Calculated properties

Calculations on orthorhombic Y2AsO [Pmmn, No. 59] with r2SCAN+rVV10, from the elastic constants yield a polycrystalline longitudinal sound velocity of 5.51 km s⁻¹, a transverse elastic wave velocity vt of the polycrystalline material of 3.11 km s⁻¹ and an elastic Debye temperature of 369 K.
With r2SCAN+U, we obtain for AgNi7Ta16O48 [P-1] an enthalpy of formation of -2.8 eV atom⁻¹.